{"formula": "CuInSe2", "sg": "Cmmm, orthorhombic", "case": "P2/m order with 67% unlike pairs", "xc": "vdW-DF-C09", "remark": "doubtful: it includes the strain energy of another functional's geometry", "configurational energy (R-3m ordering taken as zero) [meV atom⁻¹]": 41.35}